crystal & symmetry & method & σ_abs/V for a small spherical nanoparticle in water at λ = 400–700 nm [μm²/μm³] & σ_abs/V for a small spherical nanoparticle in water at λ = 700–1350 nm [μm²/μm³] \\
\hline
Mg4Pt5Zn & P4/mmm & r2SCAN meta-GGA & 19 & 5.1 \\
YCuAu & Cmcm & r2SCAN meta-GGA & 19 & 7.8 \\